| Formula | Symmetry | Method | Calculated band gap [eV] |
|---|---|---|---|
| Hg$_7$Mg$_8$AgTe$_{16}$ | P$\bar{4}$ | DFT (r2SCAN) | 0.00 |